First-principles data

According to DFT (PBEsol), the band of the C-H stretch of CH bonded to two C and two Ta (4 modes per cell) at the reacting site after the step RuCp2 → Ru(C5H5)* + C5H5* on bare Ta(110) (1.2 nm² cell) (remark: such values missed their lab check in r2SCAN+rVV10; the product may have lower forms) has an intensity-weighted mean harmonic frequency of 2985 cm⁻¹.

At the rev-vdW-DF2 level, the band of the Si-N stretch of NH2 bonded to Si (2 modes per cell) at the reacting site before the step N-H* + SiH3(NiPr2) → N-SiH3* + HNiPr2 on β-Si3N4(0001) surface terminated with 6.0 NH2 and 6.0 NH per nm² (lateral cell size 1.5 nm²) (remark: such values missed their lab check in r2SCAN+rVV10) shows an intensity-weighted mean harmonic frequency of 811 cm⁻¹.

According to HSE06 on r2SCAN geometries, a Zn atom (bonded to 3 O; to 4 O without the defect; 1.81 Å from the defect) at an O vacancy (charge 0; the missing O was bonded to 1 Ga and 2 Zn; nearest metals Ga at 1.4 Å, Zn at 1.5 Å, Zn at 1.8 Å, Ga at 3.3 Å and Ga at 3.4 Å) in amorphous ternary oxide containing gallium and zinc in a mole ratio of 1 to 1 (remark: such values missed their lab check; a learned potential made the glass; the sign means little, as η is near 1) has a nuclear quadrupole coupling constant C_Q of ⁶⁷Zn of -25.5 MHz.

At the r2SCAN+rVV10 level, a top Cd atom (originally bonded to 7 F) carrying 1 acac (the surface has 1 F fewer) on CdF2 (111) surface (lateral cell area of 1.50 nm²) shows a QTAIM charge of the Cd atom of 1.52 e, an overall QTAIM (Bader) charge of the ligands of -0.57 e, an outward shift of the Cd atom of 0.05 angstrom, a smallest bond length linking the cadmium atom to the surface of 2.26 angstrom and a no. of Cd-surface bonds left of 6.

According to HISS, interstitial F near the interface of amorphous HfO2 on amorphous InGaZn4O7 (0.4 Å into the amorphous InGaZn4O7 from interface 2, bonded to 2 Hf at charge +1, bonded to 1 Hf at charge -1, Fermi level at the VBM of amorphous InGaZn4O7, against F2 molecules) (remark: one site in one model; includes a wider rearrangement of the stack; the defect moves or rebonds away from this site; not converged with the cell's size; not checked against measurements) has a formation energy of the 0 charge state of -0.59 eV.

According to rev-vdW-DF2, the decomposition of adsorbed Ru(acac)3 to adsorbed Ru(acac)2 and adsorbed acetylacetonate on the ruthenium (10-15) surface precovered with 8.9 hydrogen atoms per square nanometer (1.69 nm² cell, acac: acetylacetonate) (remark: this method missed its lab check on clean surfaces' barriers) has an energy barrier for the surface reaction from the adsorbed initial state of 0.30 eV, a saddle-point energy with respect to the gaseous reactant of -3.42 eV and a ΔETS relative to the clean surface (gas-phase reference for both) of 1.54 eV.

At the HSE06 hybrid DFT level, an O vacancy with added F near the interface of Al2O3 on As-terminated In0.5Ga0.5As(001) (1.8 Å into the amorphous Al2O3 from interface 1, the upper As-terminated (001) face of In0.5Ga0.5As against Al2O3) (remark: one site in one model) shows a net spin magnetic moment in charge state 0 of 1 μB, a shortest interatomic distance from the F atom to a bonded neighbour, Al, charge state 0 of 1.803 angstrom, an IAO charge on the fluorine atom (q = 0) of -0.50 e and a maximum on-site spin moment from Hirshfeld partitioning, on Al, charge state 0 of 0.25 μB.

According to r2SCAN meta-GGA, In diffusion along the coincidence interface of Rh(111) with O-terminated α-quartz SiO2(0001) (matched at 13:4 surface cells, rotated by 13.9°, SiO2 strained by -1.5% and -1.5%) (remark: this method missed its lab check; an idealized interface; metastable, as the host can rebuild around the defect; may depend on the cell's width) has an activation enthalpy of diffusion in the [-101] direction, including any defect formation enthalpy of 2.34 eV, an activation enthalpy of diffusion in the [1-21] direction, including any defect formation enthalpy of 2.34 eV, a change in diffusion activation energy from bulk to boundary (direction of lowest activation energy) of -1.09 eV and a difference between grain-boundary and bulk activation energies plus segregation energy (lowest-barrier direction) of -2.23 eV.